orthorhombic Sr2MgAu4Ge3 [#21] was studied in vdW-DF-cx, where its mean density of states in a window of roughly ±0.4 eV centred on EF equals 0.400 states/eV per atom.
Ti_{Zr} in tetragonal Hf4ZrCu [#123] (substituted fraction x = 1/4) was studied in SOGGA, where its mean density of states in a window of roughly ±0.4 eV centred on EF equals 1.095 states/eV per atom.
Within LDA, Al_{Pt}^0 (site 2 of 3) in tetragonal Sr2Pt4CuAl3 [#115] (30-atom host supercell) is found to have a mean density of states in a window of roughly ±0.4 eV centred on EF of 0.430 states/eV per atom.
cubic Ti2WAl [#225] was studied in LDA (remark: doubtful: the average over energy may be far from the value at the Fermi level itself, and can even change the other way), where its mean density of states in a window of roughly ±0.4 eV centred on EF equals 0.694 states/eV per atom.
Mo_{Ta}^0 in monoclinic Zr2Ta2MoC5 [#12] (30-atom host supercell) was studied in MS-B86bl, where its mean density of states in a window of roughly ±0.4 eV centred on EF equals 0.279 states/eV per atom.
Within GGA-PBEsol, Cd_{Ag} (13-fold site) in monoclinic TiAg2Cu3Al4 [#8] (substituted fraction x = 1/6) is found to have a mean density of states in a window of roughly ±0.4 eV centred on EF of 0.512 states/eV per atom.
A neutral Ir vacancy (next to 8 Hf, 4 Ir and 2 Rh) in Hf6Ir5Rh [P-1] (24-atom cell) was studied in r²SCAN, where its mean density of states in a window of roughly ±0.4 eV centred on EF equals 0.493 states/eV per atom.
orthorhombic La4PtNiPd2 [#25] was studied in HISS, where its mean density of states in a window of roughly ±0.4 eV centred on EF equals 0.594 states/eV per atom and its energy relative to the composition-weighted average of La4PtPd3 and La4PtNi3 in their Pmm2 forms equals 5.953 meV/atom.
Within SCAN+rVV10, O_{i}^0 in orthorhombic Ti4MoSi3 [#65] (32-atom host supercell) is found to have a mean density of states in a window of roughly ±0.4 eV centred on EF of 0.703 states/eV per atom.
Within SCAN+rVV10, Cd substituting for Cu in Cu2GeS3 [Imm2] (1 in 10) is found to have a mean density of states in a window of roughly ±0.4 eV centred on EF of 0.135 states/eV per atom.
Within SOGGA, Pb_{Fe} in orthorhombic FeSn2 [#69] (substituted fraction x = 1/12) is found to have a mean density of states in a window of roughly ±0.4 eV centred on EF of 0.670 states/eV per atom, a spin polarization around the Fermi energy of -3.34 %, a total magnetization of the cell of 1.805 Bohr magnetons and a largest local spin magnetic moment μ_spin of 2.167 Bohr magnetons.
Hf_{Zr} in tetragonal Sc3ZrSn2 [#115] (substituted fraction x = 1/4) was studied in r2SCAN+D3(BJ)-ATM, where its mean density of states in a window of roughly ±0.4 eV centred on EF equals 0.725 states/eV per atom.
Within optPBE-vdW, P_{C} (6-fold site) in rhombohedral Al8C3N4 [#166] (substituted fraction x = 1/9) is found to have a mean density of states in a window of roughly ±0.4 eV centred on EF of 0.127 states/eV per atom.
Within r2SCAN+rVV10, trigonal La3Pd2NiSn3 [#157] is found to have a mean density of states in a window of roughly ±0.4 eV centred on EF of 0.359 states/eV per atom.
Zn_{Pt} (next to 4 Mn and 8 Pt) in tetragonal YMnPt6 [#123] (substituted fraction x = 1/24) was studied in r²SCAN, where its mean density of states in a window of roughly ±0.4 eV centred on EF equals 0.619 states/eV per atom, its spin polarization around the Fermi energy equals 6.68 % and its largest local spin magnetic moment μ_spin equals 4.216 Bohr magnetons.
Within HSE, Ag substituting for Mg in SrMg2PtGe [I4mm] (1 in 10) is found to have a mean density of states in a window of roughly ±0.4 eV centred on EF of 0.355 states/eV per atom.
Within optB86b-vdW, a neutral Ta-on-Co antisite (next to 8 Co, 2 Nb, 1 Ta and 1 W) in TaNbWCo9 [Amm2] (24-atom cell) is found to have a mean density of states in a window of roughly ±0.4 eV centred on EF of 0.903 states/eV per atom.
In_{P}^0 (site 4 of 4) in trigonal InAl5P4Sb2 [#156] (48-atom host supercell) was studied in GGA-PBEsol, where its mean density of states in a window of roughly ±0.4 eV centred on EF equals 0.158 states/eV per atom.
Mg4Sc6HfZr [I4/mmm] was studied in vdW-DF-C09, where its mean density of states in a window of roughly ±0.4 eV centred on EF equals 1.105 states/eV per atom and its energy relative to the composition-weighted average of Mg2Sc3Hf and Mg2Sc3Zr in their P4/mmm forms equals 1.108 meV/atom.
Re_{Mo} in tetragonal Ta7Mo [#123] (substituted fraction x = 1/4) was studied in BEEF-vdW, where its mean density of states in a window of roughly ±0.4 eV centred on EF equals 1.181 states/eV per atom.
Y7ScSi8 [Pmm2] (middle pair) was studied in r²SCAN, where its mean density of states in a window of roughly ±0.4 eV centred on EF equals 0.494 states/eV per atom and its binding energy Eb of the defect pair (negative for attraction) equals -0.043 eV.
Mg_{Ir} in A15 Cr3Ir (dopant: Mg, 12.5%) was studied in GGA-PBEsol, where its mean density of states in a window of roughly ±0.4 eV centred on EF equals 1.265 states/eV per atom.
Within GGA-PBEsol, Ag_{Pd} (site 3 of 3) in monoclinic Pd8SbP2 [#12] (dopant: Ag, 12.5%) is found to have a mean density of states in a window of roughly ±0.4 eV centred on EF of 0.373 states/eV per atom.
cubic Mo3Rh [#223] was studied in LDA, where its mean density of states in a window of roughly ±0.4 eV centred on EF equals 1.181 states/eV per atom.
orthorhombic MgSc6Ir5 [#71] was studied in HSE, where its mean density of states in a window of roughly ±0.4 eV centred on EF equals 0.280 states/eV per atom.
Within HSE, Ga_{Sn} (5-fold site) in orthorhombic Sr2Rh4Sn3Sb [#21] (substituted fraction x = 1/9) is found to have a mean density of states in a window of roughly ±0.4 eV centred on EF of 0.387 states/eV per atom.
N substituting for O (site 4 of 5) in Ta2TiO6 [C2/m] (4.17% N) was studied in GGA-PBEsol, where its mean density of states in a window of roughly ±0.4 eV centred on EF equals 0.464 states/eV per atom, its spin polarization around the Fermi energy equals 5.22 %, its total magnetization of the cell equals 1.307 Bohr magnetons and its largest local spin magnetic moment μ_spin equals 0.556 Bohr magnetons.
I substituting for Te in Y3SnTe2 [Immm] (10% I) was studied in r²SCAN, where its mean density of states in a window of roughly ±0.4 eV centred on EF equals 0.368 states/eV per atom.
Zr_{Hf} in tetragonal HfFe2Al [#123] (dopant: Zr, 25%) was studied in GGA-PBEsol, where its mean density of states in a window of roughly ±0.4 eV centred on EF equals 1.060 states/eV per atom, its spin polarization around the Fermi energy equals -37.84 %, its total magnetization of the cell equals 2.73 Bohr magnetons and its largest local spin magnetic moment μ_spin equals 0.404 Bohr magnetons.
Pb_{Ti} in H-phase Ti2AlN (dopant: Pb, 2.78%) was studied in HSE, where its mean density of states in a window of roughly ±0.4 eV centred on EF equals 0.315 states/eV per atom.
Within HSE, tetragonal ZrPt5As [#123] is found to have a mean density of states in a window of roughly ±0.4 eV centred on EF of 0.296 states/eV per atom.
Within r2SCAN+rVV10, hexagonal CoMoP2 [#194] is found to have a mean density of states in a window of roughly ±0.4 eV centred on EF of 0.382 states/eV per atom.